Calculated properties

Ge(111), with one H on each top Ge atom, etch step (*Ge)SiH2Cl + HF(g) → *GeH + SiH2ClF(g) (HF breaking the last Si-Ge back bond), 1.25 nm² cell by RPBE//r2SCAN+rVV10 (remark: r2SCAN+rVV10 missed its lab check on barriers) → reaction barrier measured from the adsorbed initial state 1.57 eV, transition state energy E$_{TS}$ referenced to the free reactants 1.52 eV, reverse activation energy relative to the adsorbed products 2.46 eV
fluorine interstitial in the subsurface region of PtSi(011) (Si-terminated), b < a < c setting, F coverage 1.3 nm⁻², lowest-energy site 2.37–4.73 Å deep by BEEF-vdW on rescaled rev-vdW-DF2 geometries (remark: the same calculation in rev-vdW-DF2 missed its lab check on pure metals) → energy change on inserting one F atom into the solid from gaseous HF with evolution of ½ H$_2$ gas (negative if energy is released) 2.07 eV, energy with respect to surface-adsorbed F 3.88 eV
the aqueous cleavage of the Ta-O bond of TaO(OH)2-OTaO(OH)2 (a cluster model of Ta2O5) by F⁻, 2 further explicit waters, etchant at 1 mol/L, a path on which the metal first binds the new group by r2SCAN-D4/SMD//B3LYP-D4 (remark: this method missed its lab check; in ωB97M-V/SMD it lies below a neighboring minimum, so is no barrier from that side; includes the metal's uptake of water; the metal may hold too few waters; forms with a further bridge, which can be much lower, were left out) → Gibbs free energy of TS2 (Ta–O bond cleavage) relative to the separated reactants at 25 °C -57.3 kJ/mol
Y_i in a-SiOCN:H (11% H), averaged over the lowest-energy site in each cell by r2SCAN (remark: not checked against measurements; the glass is a bond-switching model; charge or spin leaves the guest in some cells) → ε(0/+) − E$_v$ 3.37 eV
aqueous oxidation of the Si-Sb bond of SiH2(OH)-SbH2 (a cluster model of antimony-doped silicon) by H2O2 with F⁻, 1 mol dm⁻³ preassociated etchant, 3 further water molecules treated explicitly, oxidation in more than one elementary step by ωB97M-V/C-PCM//B3LYP-D4 (remark: this method missed its lab check; a structure keeps a stray imaginary mode) → ΔG(separated reactants → reactant complex) at 25 °C 17.1 kJ/mol
amorphous In-Ga oxide (In:Ga = 3:1), O atom (neighbours In at 2.06 Å (which has 5 O), In at 2.09 Å (4 O), In at 2.14 Å (6 O); 3.53 Å from the defect) at an O vacancy (charge +2; the missing O was bonded to 3 In; nearest metals In at 2.5 Å, In at 2.6 Å, In at 2.9 Å, Ga at 3.1 Å and In at 3.2 Å) by LAK on r2SCAN geometries (remark: such values missed their lab check; a learned potential made the glass; includes a lasting rearrangement of the glass) → ¹⁷O quadrupolar coupling constant C_Q 5.06 MHz, electric field gradient asymmetry parameter 0.47
α-cristobalite SiO$_2$(101) with a single-silanol density of 4.9 nm⁻², band of the symmetric Si-C stretch of CH3 bonded to Si (mixed with the symmetric Si-O stretch of O bonded to two Si; one mode per cell) at the reacting site before the step O-SiMe3* + AlMe2(OiPr) → O-AlMe(OiPr)* + SiMe4 (earlier: SiMe3(NMe2) binds at O-H and loses NMe2 as HNMe2), simulation cell of 1.6 nm² by r2SCAN+rVV10 → average interatomic distance in the bonds that stretch 1.860 Å, Cartesian interatomic force constant along the bond 15.3 eV/Å²
monoclinic zirconium oxide (P2$_1$/c), (Si$_{\mathrm{Zr}}$–Y$_{\mathrm{Zr}}$) defect complex, charge 0, spin 1/2, about C1 symmetry, nucleus: Zr with 7 O at 2.03 to 2.28 Å, 4.24 Å from the atom with the most spin by DD-PBE0 on HSE06 geometries (remark: a lower, rearranged state exists) → C$_Q$(⁹¹Zr) 25.3 MHz, net unpaired spin inside the atomic Voronoi polyhedron 0.010 electrons
WS2 (P63/mmc), 2H polytype, in tension along [2-1-10], other stresses relaxed by optB88-vdW (remark: the structure may change to another form before the highest stress) → true stress in tension at 15.3% strain 17.7 GPa, true stress in tension at 15.6% strain 17.8 GPa, true stress in tension at 16.2% strain 18.1 GPa, true stress in tension at 16.9% strain 18.3 GPa, true stress in tension at 17.5% strain 18.3 GPa, true stress in tension at 20% strain 19.1 GPa
reaction Hf(NH3)Cp2Cl2* → Hf(NH2)Cp2Cl2* + H* on Hf/N-terminated HfN(100) by harmonic transition-state theory on optB88-vdW//rev-vdW-DF2 (remark: the same calculation in rev-vdW-DF2 missed its lab check on barriers; an adsorbate's ring lies on the surface, and has nearly left its metal; the barrier may be far too high, as the path may not begin at the reactant's lowest pose; only an estimate, as no saddle converged) → log10 of the reverse rate constant in s⁻¹ at 300 °C, per site at unit coverages -12.8
molybdenum (110) surface with half a monolayer of oxygen adsorbed in three-fold hollows in a (2×1) pattern, reaction SiH3(NiPr2) → SiH3* + NiPr2* (dissociative adsorption), surface supercell of 1.12 nm² by rev-vdW-DF2//r2SCAN+rVV10 (remark: not checked against measurements) → E$_{ads}$ of the unreacted molecule (negative = bound) -0.54 eV, overall reaction energy, from the separated reactants to the product -0.08 eV, E$_{rxn}$ at the most stable site found (product vs. separated reactants) -1.16 eV
lone Ir adatom on stepped Al(111) at the B step (triangular microfacet) by r2SCAN+rVV10 (remark: this method missed its lab check on metal adatoms; the adatom is metastable, as it's lower once it enters or rearranges the surface) → energy change on adsorbing a free atom at the step's foot (negative if bound) -8.312 eV
CuBe (Pm$\bar{3}$m), tensile loading in the [110] direction, uniaxial stress state by r2SCAN (remark: past the first instability in r2SCAN) → minimum Cu–Be distance at maximum stress among atoms that are neighbors in the unstrained crystal 2.29 Å, d$_{max}$(Cu–Be) at peak stress over pairs that are neighbors at zero strain 2.62 Å, shortest Cu–Cu bond length at peak stress among bonds present in the unstrained crystal 2.47 Å, longest Cu–Cu bond length at peak stress (bonds as defined in the unstrained crystal) 3.02 Å, shortest Be–Be bond length at peak stress among bonds present in the unstrained crystal 2.47 Å, longest Be–Be bond length at peak stress (bonds as defined in the unstrained crystal) 3.02 Å
gas-phase dissociative ionization e⁻ + InMe2(SMe) → InMe2 + SMe⁺ (rearranged) + 2 e⁻ by ωB97M-V//ωB97X-D3(BJ) (remark: not checked against measurements) → thermochemical onset at 0 K 10.99 eV
amorphous oxide of In and Ga in the atomic ratio 1:2, 15 O atoms (those within 4 Å of the defect) at an O vacancy holding one H (charge -1; as H on metal; the missing O was bonded to 3 Ga; nearest metals Ga at 1.6 Å, In at 2.2 Å, Ga at 2.3 Å, Ga at 2.9 Å and Ga at 3.4 Å) by r2SCAN (remark: not checked against measurements; a learned potential made the glass; metals trap two of the electrons, and in HSE06 such forms are almost never as stable as charge +1; without the cell's charged background, about 0.2 eV higher per unit of positive charge) → mean O 1s binding energy shift in the initial-state approximation, relative to the same atoms without the defect -0.22 eV
hydroxylated α-Al2O3(0001), with 15.3 bridging OH per nm², reaction O-AlMe(OiPr)* + O → O-Al(OiPr)(CH2)* + OH (hydrogen abstraction by a radical; following O-H* + AlMe2(OiPr) → O-AlMe(OiPr)* + CH4; the grafted Al is bonded to one O and one OH of the surface), 1.37 nm² cell by HSE06-D3(BJ)//r2SCAN+rVV10 (remark: not checked against measurements) → reaction energy from separated reactants to separated products -0.12 eV